{"formula": "AlScO3", "sg": "C2/m", "xc": "SevenNet-l3i5 (machine-learned potential)", "highest phonon frequency at q = 0 for the cell used in the calculation [cm-1]": 752.1}
{"formula": "Cd3CoSeS3", "sg": "Amm2", "xc": "PET-OMat-S (machine-learned potential)", "transverse acoustic velocity vT in polycrystalline form [km s⁻¹]": 2.063, "elastic-constant Debye temperature TD [K]": 236.0}
{"formula": "CaZn2Cu3", "sg": "Cmmm", "xc": "DFT-PBEsol", "calculated Eg [eV]": 0.00}
{"formula": "Hf2GeSiO8", "sg": "I-4", "case": "neutral Hf monovacancy (VHf) (site 2 of 2), supercell size: 24 atoms, reference: pure elements", "xc": "DFT (LDA)", "remark": "doubtful: it includes the strain energy of another functional's geometry", "defect formation enthalpy ΔHf [eV]": 18.63}
{"formula": "(0 0 1) iron monoboride surface", "sg": "Cmcm", "case": "7.4 Å thick", "xc": "DFT (LDA)", "density of electronic states g(E) within roughly 0.2 eV on either side of the Fermi level [states/eV per atom]": 0.812, "spin polarization near the Fermi level [%]": -62.63, "maximum site-projected spin moment [Bohr magnetons]": 1.535}
{"formula": "Ca2CuGe", "sg": "Amm2", "case": "Cd incorporated on the Cu sublattice (CdCu), 16.7% Cd substitution", "xc": "DFT-PBEsol", "density of electronic states g(E) within roughly 0.4 eV on either side of the Fermi level [states/eV per atom]": 0.614}
{"formula": "(1 0 0) antiferrodistortive strontium titanium oxide surface", "case": "5.6 Å thick", "xc": "rigid-ion Morse (force field)", "remark": "doubtful", "surface formation energy [J m⁻²]": 1.35}
{"formula": "TaSi4C5", "sg": "P3m1", "case": "P substituting for Si (site 1 of 4), 1 in 16", "xc": "GFN1-xTB (tight binding)", "remark": "doubtful: the average over energy may be far from the value at the Fermi level itself, and can even change the other way", "density of electronic states g(E) within roughly 0.4 eV on either side of the Fermi level [states/eV per atom]": 0.218}
{"formula": "(1 1 0) zinc-blende gallium(III) phosphide surface", "case": "5.8 Å thick", "xc": "HSE06@PBE", "calculated Eg [eV]": 0.99, "experimental value": "GaP (F-43m): band gap = 2.24 eV (p-type)"}
{"formula": "Cs4RbF5", "sg": "C2/m", "case": "(010) surface, 4.3 Å film", "xc": "HSE06@PBE", "calculated Eg [eV]": 6.25}
{"formula": "(11-20) InAlNSb surface", "sg": "R3m", "case": "3.9 Å thick", "xc": "DFT-PBE", "E_vac − E_VBM [eV]": 5.17}
{"formula": "WGeSi", "sg": "I4mm", "case": "neutral Si monovacancy (VSi), supercell size: 27 atoms, reference: pure elements", "xc": "DFT-PBE", "defect formation enthalpy ΔHf [eV]": 1.65}